Computed values

amorphous In-Zn-O with In:Zn = 1:2, O atom (bonded to 2 In and 1 Zn; 3.33 Å from the defect) at interstitial H (charge -1; as a hydroxyl; nearest metals Zn at 2.5 Å, Zn at 2.6 Å, Zn at 2.7 Å, Zn at 2.8 Å and Zn at 2.9 Å); r2SCAN (remark: such values missed their lab check; a learned potential made the glass; it may ionize in a larger cell; metals trap two of the electrons, and in HSE06 such forms are almost never as stable as charge +1; includes a lasting rearrangement of the glass); ¹⁷O quadrupole coupling constant (C_Q): 5.17 MHz; η$_{Q}$: 0.77
wurtzite CdS (P63mc) with Ga on 6.25% of the Cd sites (1.2×10²¹ cm⁻³), periodic array of neutral dopants, at the undoped r2SCAN+rVV10 lattice, no spin-orbit coupling; LAK on r²SCAN geometries (remark: not checked against measurements); E$_{F}$ relative to the CB edge (undoped host, equal number of excess electrons, jellium countercharge): 1.286 eV
amorphous HfO$_{2}$ with a surface fluorine density of 6.7 nm⁻², surface F atom (bonded to Hf; 1.8 Å below the adsorbate-free surface's top heavy atom) beside intact adsorbed Mo(CO)6, 0.84 nm⁻² coverage; r²SCAN+rVV10 (remark: one small patch, and a learned potential made the glass; the surface is metastable, as it has a lower form); bond distance R(F–Hf): 1.96 Å
(111) face of bare aluminum, ordered monolayer of the alcohol C8H18O (R-OH → RO* + ½ H2, R = octyl), surface density 4.84 molecules per nm², 1 in each cell; rev-vdW-DF2 (remark: this kind of calculation missed its lab check; such tilts were far too large); cant angle of the chains from the surface normal: 33 degrees
vapor-phase ligand metathesis of TiI4 with In(CH3)3 giving Ti(CH3)I3 and In(CH3)2I; ωB97X-D3(BJ); distance between the Ti and I atoms of the reacting bond in the first reactant: 2.49 Å; Mayer bond order of the reacting Ti-I bond in the first reactant: 1.33; q$_{Hirshfeld}$(Ti) in the first reactant: 0.17 e; internuclear distance of the reacting In–C bond in the second reactant: 2.15 Å; Mayer's bond order for the reacting indium-carbon bond in the second-listed reactant: 1.03; Hirshfeld charge on In in the second reactant: 0.60 e
bare (0001) face of beta-Si$_{3}$N$_{4}$, N atom (bonded to 2 C and Si, and to Si of the surface; N-C 1.49 to 1.51 Å, N-Si 2.13 Å, N-surface Si 1.81 Å) of intact adsorbed SiH2(NEt2)2, 0.67 nm⁻² coverage; PBEsol ΔSCF on r²SCAN+rVV10 geometries (remark: not checked against measurements; the surface is metastable, as it has a lower form; partly dissociated, with a bond stretched by over 18%; at best metastable, as a reacted form is lower); core-level N 1s binding-energy shift relative to N bonded to 2 C and Si in gaseous SiH2(NEt2)2: 1.12 eV
ZrC (Fm-3m, #225), Mg at an interstitial site; optB86b-vdW on r²SCAN geometries (remark: not checked against measurements); solution energy of Mg relative to bulk Mg: 6.85 eV
H at an interstitial site in amorphous In-Si oxide (In:Si = 5:1 at. ratio), site mean, E$_{F}$ set to the CBM, μ = ½E(H$_{2}$); HISS (remark: a learned potential made the glass; not checked against measurements); energy of formation for charge state +1: -0.70 eV; ΔE$_{f}$ for q = -1, considering only hydridic H for q = -1: 0.81 eV
[Sn(NH$_{2}$OH)$_{2}$(H$_{2}$O)$_{2}$]2+ in water, distorted seesaw, singlet, ligand bound by 2 O on N, protonated at amine N ×2; ligand, in any protonation state: hydroxylamine; B3LYP-D4/C-PCM with no outer waters; shortest bond length from Sn to the ligand's O on N: 2.177 Å; longest bond length from Sn to the ligand's O on N: 2.21 Å; shortest Sn–OH2 bond length: 2.466 Å; length of the longest tin–water bond: 2.594 Å
a-In–Ga–Zn–O with cation ratio In:Ga:Zn = 1:3:6, Zn atom (neighbours O at 1.88, 1.90 and 1.93 Å; nearest metal Zn at 2.84 Å; 2.27 Å from the defect) at an O vacancy (charge +2; the missing O was bonded to 1 Ga and 2 Zn; nearest metals Zn at 2.3 Å, Zn at 2.4 Å, Zn at 2.9 Å, Ga at 3.0 Å and Ga at 3.1 Å); r2SCAN (remark: such values missed their lab check; a learned potential made the glass; includes a lasting rearrangement of the glass); C_Q (e²qQ/h) of ⁶⁷Zn: 47.4 MHz; η$_{Q}$: 0.37
amorphous In-Ga-Zn oxide (In:Ga:Zn = 1:2:1), Ga atom (bonded to 4 O; 3.04 Å from the defect) at an O vacancy holding one H (charge +1; as H on metal; the missing O was bonded to 1 In and 2 Ga; nearest metals Ga at 1.7 Å, In at 2.7 Å, Ga at 2.9 Å, Ga at 3.0 Å and Zn at 3.1 Å); HSE06 on r²SCAN geometries (remark: such values missed their lab check; a learned potential made the glass); ⁷¹Ga quadrupole coupling constant (C_Q): 19.3 MHz
process e⁻ + PH$_{2}$(NiPr$_{2}$) → PH$_{2}$⁻ + NiPr$_{2}$ (DEA, gas phase); CCSD(T)//ωB97X-D3(BJ) (remark: not checked against measurements); thermodynamic threshold energy at 0 K: 1.50 eV